First-principles data

| Formula | Symmetry | Case | Functional | Remark | Result | experiment |
|---|---|---|---|---|---|---|
| Mo₃Nb₄Ni₂ | P-3m1 | - | DFT (PBEsol) | - | volume per atom 15.3 Å^3/atom | - |
| HfPtVS6 | P312 | - | rMGGAC | - | average DOS within approximately ±0.2 eV of the Fermi level 0.312 states/eV per atom; spin polarisation in the vicinity of the Fermi level 99.85 %; max. atomic spin moment ms 1.293 μB | - |
| Ni₄SbSn | P4mm | [001], [110] shear strain component = +3% | DFT (PBEsol) | - | calculated VBM–CBM gap 0.00 eV | - |
| AgBr₃ | R-3m | - | optB88-vdW | - | elastic tensor component C11 25.62 GPa; elastic tensor component C12 18.60 GPa; elastic tensor component C13 32.26 GPa; elastic tensor component C33 98.39 GPa; elastic tensor component C44 -4.22 GPa | - |
| Cd₂La₅Sn | I4/mcm | (001)-plane biaxial strain: -1.2% | HSE12s | - | volume per atom 32.8 Å^3/atom | - |
| Ag₂GeMgSe₄ | P1 | - | hybrid DFT (HSE06) | - | volume per atom 26.1 Å^3/atom | - |
| BaCa2NP | P4/mmm | at 3 GPa | hybrid DFT (HSE06) | - | volume per atom 23.4 Å^3/atom | - |
| BiCaCs | P4/nmm | at p = 3 GPa | DFT (r2SCAN) | - | elastic tensor component C33 45.16 GPa; elastic tensor component C44 2.05 GPa; Poisson's ratio (Voigt–Reuss–Hill average) 0.388; polycrystalline longitudinal elastic wave velocity vl 2.727 km/s; S-wave velocity of the polycrystalline material 1.165 km/s; θD from elastic constants 114.6 K | - |
| AsBi₂Hf₆ | P-62m | - | rev-vdW-DF2 | - | average DOS within approximately ±0.2 eV of the Fermi level 0.754 states/eV per atom | - |
| CdCu₂O₃ | Cmmm | - | MACE-MPA-0 (machine-learned potential) | - | volume per atom 12.1 Å^3/atom | - |
| Al₂Cu₁₂LiMg | Imm2 | (010)-plane biaxial strain: +1.6%, cell clamped out of plane | PET-OMat-S (machine-learned potential) | - | ΔE vs. the undeformed cell 5.144 meV atom⁻¹; average in-plane normal stress (+ tensile, − compressive) 4.018 GPa | - |
| N₂SSbZr₄ | P-6m2 | - | SevenNet-l3i5 (machine-learned potential) | doubtful: it relaxed to a cell whose proportions differ from the given one's by over 8% | isotropic shear modulus μ (Hill approximation) 54.22 GPa; VRH-averaged elastic modulus E 146.7 GPa; elastic tensor component C11 226.1 GPa; elastic tensor component C12 118.4 GPa; elastic tensor component C13 141.5 GPa; elastic tensor component C33 245.6 GPa | - |
| Ba4Ru2SO7 | C2/m | - | PET-MAD-S 1.6 (machine-learned potential) | - | B0 93 GPa | - |
| C₁₄H₉I | Pnma | at p = 3 GPa | PET-OMAD-S+D3(BJ) (machine-learned potential) | doubtful: it relaxed to a cell whose proportions differ from the given one's by over 8%; without LO-TO splitting | top zone-centre optical mode 3112 cm⁻¹ | - |
| Li3AuI4 | Amm2 | - | rev-vdW-DF2 | doubtful: it includes the strain energy of another functional's geometry | ΔEf -1.11 eV per atom | - |
| La3YIn4 | P4/mmm | - | hybrid DFT (HSE06) | doubtful: it includes the strain energy of another functional's geometry | ΔEf -0.63 eV per atom | - |
| O₃ZnZr | Pnma | - | MACE-MPA-0 (machine-learned potential) | - | volume per atom 11.9 Å^3/atom | - |
| Ti6CrCo5 | Cmmm | - | DFT (PBEsol) | - | ΔEf -0.38 eV per atom | - |
| InSc₆Zn₅ | Cmmm | - | PET-MAD-S 1.6 (machine-learned potential) | - | volume per atom 19.2 Å^3/atom | - |
| CuLaSe₃ | R-3c | - | MACE-MPA-0 (machine-learned potential) | - | volume per atom 22.4 Å^3/atom | - |
| FeRu₃Si₅W | P4mm | - | DFT (PBEsol) | - | average DOS within approximately ±0.2 eV of the Fermi level 0.455 states/eV per atom | - |
| Al₆PtRu₅ | Cmmm | - | DFT (r2SCAN) | - | average DOS within approximately ±0.4 eV of the Fermi level 0.545 states/eV per atom | - |
| CCl2F3I | Cmce | +2.4% uniaxial strain along [001] | rVV10 | - | volume per atom 21.0 Å^3/atom | - |
| SnPbSeTe | I-4m2 | - | MACE-MPA-0 (machine-learned potential) | - | ΔEf -0.41 eV per atom | - |
| Cl₂HgO₂Pb₂ | C2/m | (010)-plane biaxial strain: +2.4% | hybrid DFT (HSE06) | - | strong-absorption edge at α = 10 × 10⁴ cm⁻¹ 4.027 eV; R(589 nm) 14.83 %; refractive index n (λ = 589 nm) 2.252; imaginary part of the refractive index at 589 nm 0.000; refractive index n (λ = 193 nm) 2.239; imaginary part of the refractive index at 193 nm 1.311 | - |
| CSn | R3m | - | r2SCAN50 | - | calculated direct gap Eg,dir 4.279 eV | - |
| cubic perovskite Cl₃KMn | - | (111)-plane biaxial strain: -3% | r2SCAN+rVV10 | - | volume per atom 23.6 Å^3/atom | - |
| Al₄Ir₂Mn | R-3m | - | DFT (PBEsol) | - | calculated density 8.835 g/cc; ⟨dNN⟩ 2.509 Å; lattice constant a 4.212 Å; c-axis length 20.08 Å; average nearest-neighbor distance at the 11-coordinate Ir site 2.655 Å | - |
| ordered Ga₀.₄Al₀.₆P | Cm | - | hybrid DFT (HSE06) | - | calculated VBM–CBM gap 2.29 eV | - |
| C₂PtV₅ | Immm | - | DFT (PBEsol) | - | lowest zone-centre optic mode frequency (negative when imaginary) 110.4 cm⁻¹ | - |
| AgAlSe2 | P-4m2 | -1.5% biaxial strain in the (001) plane | hybrid DFT (HSE06) | - | calculated VBM–CBM gap 1.89 eV | unstrained AgAlSe2 (chalcopyrite, I-42d): band gap 2.55 eV |
| Co₃IrMo₄Rh₈ | Cm | - | hybrid DFT (HSE06) | doubtful | ΔEf -0.27 eV per atom | - |